Computed values

crystal; symmetry; case; method; result
PtSe; No. 166; -; r²SCAN+rVV10; calculated monolayer band gap 0.00 eV
C7H8MnN4O3; No. 2; -; r²SCAN+rVV10; "energy per unit area required to peel a layer from the bulk 28.8 meV/Å²; exfoliation energy 44 meV/atom; exfoliation energy E_exf with the layer frozen at its bulk geometry 37.2 meV/Å²; monolayer ionization potential 4.11 eV"
CdSnSbP; Cc; C on P's site; HSE06; "transition level ε(0/−) measured from the VBM 0.02 eV; transition level ε(0/−) measured down from the CBM 0.57 eV"
SnZnRhRu; No. 216; (111) slab, Zn-terminated, with Ru beneath; r2SCAN; work function φ 4.5 eV
Y3LaSe6; No. 11; Se interstitial migration, path: the easiest; r²SCAN+rVV10 on a learned potential's paths; migration energy ΔE_m 0.47 eV
MgSeO4; Pnma; self-trapped electron; r2SCAN; "polaron binding energy 1.25 eV; E_c − E_t 3.31 eV; lattice distortion energy 2.06 eV; hopping barrier 0.93 eV"
V0.15W0.85S2; No. 160; chemically disordered alloy; r²SCAN+rVV10; E_f -0.9 eV/atom
β-In2S3; -; N dopant on a S site (N_S), Wyckoff position 16h (0, 0.01, 0.75); HSE06; "transition level ε(3+/2+) measured from the VBM 0.74 eV; transition level ε(3+/2+) measured down from the CBM 1.12 eV"